[r2SCAN meta-GGA] amorphous Ga2O3, Ga atom (bonded to 4 O; 3.93 Å from the defect) at interstitial H (charge -1; as a hydroxyl; nearest metals Ga at 2.5 Å, Ga at 2.6 Å, Ga at 2.9 Å, Ga at 3.2 Å and Ga at 3.2 Å) (remark: such values missed their lab check; a learned potential made the glass; it may ionize in a larger cell; metals trap two of the electrons): quadrupole coupling C_Q of ⁷¹Ga = -17.8 MHz, field-gradient asymmetry η = 0.88